First-principles data

- Ag1 Cl1 Li3 P1 (space group R3m), (11-20) surface, film 3.5 angstroms in thickness: WC electron affinity (EA) 2.0 eV
- Hf2 S1 Se2 Te1 (space group Pm), two-dimensional (2D) nanosheet, 1 layer thick: r2SCAN+rVV10 electron affinity (EA) 4.8 eV
- S1 Se3 W2 (space group P2_1/m), two-dimensional (2D) nanosheet, layer count 2: HSE06@PBE electron affinity (EA) 3.6 eV
- BiSbTe3 (space group P21/m), sheet, 2 layers: PBE+D3(BJ) electron affinity (EA) 4.3 eV
- Al1 As2 In4 P3 (space group R3m), (11-20) surface, film 6.2 angstroms in thickness: HSE03 electron affinity (EA) 4.5 eV
- Br2 Pb1, two-dimensional (2D) nanosheet: WC electron affinity (EA) 4.3 eV
- O4 Si1 Sn1 (space group P2_1/c), (010) surface, film 9.1 angstroms in thickness: GGA-PBEsol electron affinity (EA) 5.8 eV
- Ca1 O6 Sr1 Ti2 (space group I-42m), (100) surface, film 8.2 angstroms in thickness: r²SCAN electron affinity (EA) 3.6 eV